Computed values

Within DFT-r2SCAN, monoclinic Sc₆SiSe₅ (No. 12) is found to have a volume-normalized absorption cross section of a small nanosphere in water (400–700 nm) of 17 μm²/μm³ and a volume-normalized absorption cross section of a small nanosphere in water (700–1350 nm) of 19 μm²/μm³.